CrCoGe in P6$_{3}$/mmc, pair: Co Cr / a learned potential, in random cells that it relaxed and DFT didn't / MLIP ordering energy (MLIP-relaxed cells, no DFT relaxation): 88 meV/atom
Zr$_{6}$ZnIn$_{5}$ in Cmmm, pair: In Zn / a learned potential, in random cells that it relaxed and DFT didn't / MLIP ordering energy (MLIP-relaxed cells, no DFT relaxation): 2 meV/atom
Cu$_{2}$CdSnTe$_{2}$Se$_{2}$ in C2, pair: Se Te / a learned potential, in random cells that it relaxed and DFT didn't / MLIP ordering energy (MLIP-relaxed cells, no DFT relaxation): 5 meV/atom
Be$_{2}$GeSiP$_{4}$ in I$\bar{4}$, pair: Ge Si / a learned potential, in random cells that it relaxed and DFT didn't / MLIP ordering energy (MLIP-relaxed cells, no DFT relaxation): 0.0 meV/atom
GaAl$_{2}$P$_{3}$ in P3m1, pair: Al Ga / a learned potential, in random cells that it relaxed and DFT didn't / MLIP ordering energy (MLIP-relaxed cells, no DFT relaxation): 0.0 meV/atom
Hf$_{3}$NbAl$_{2}$C$_{2}$ in P3m1, pair: Hf Nb / a learned potential, in random cells that it relaxed and DFT didn't / MLIP ordering energy (MLIP-relaxed cells, no DFT relaxation): -6 meV/atom
CaBi2Se4 in R-3m, pair: Bi Ca / a learned potential, in random cells that it relaxed and DFT didn't / MLIP ordering energy (MLIP-relaxed cells, no DFT relaxation): 26 meV/atom
MgScCrS$_{4}$ in Imma, pair: Cr Sc / a learned potential, in random cells that it relaxed and DFT didn't / MLIP ordering energy (MLIP-relaxed cells, no DFT relaxation): -10 meV/atom
Ti4CN3 in R-3m, pair: C N / a learned potential, in random cells that it relaxed and DFT didn't / MLIP ordering energy (MLIP-relaxed cells, no DFT relaxation): -6 meV/atom
Er2Ir3Si in R-3m, pair: Ir Si / a learned potential, in random cells that it relaxed and DFT didn't / MLIP ordering energy (MLIP-relaxed cells, no DFT relaxation): 72 meV/atom
LaSc$_{4}$Pd$_{5}$ in P4/mmm, pair: La Sc / a learned potential, in random cells that it relaxed and DFT didn't / MLIP ordering energy (MLIP-relaxed cells, no DFT relaxation): 33 meV/atom
Mg$_{4}$ZnO$_{5}$ in C2/m, pair: Mg Zn / a learned potential, in random cells that it relaxed and DFT didn't / MLIP ordering energy (MLIP-relaxed cells, no DFT relaxation): 0.0 meV/atom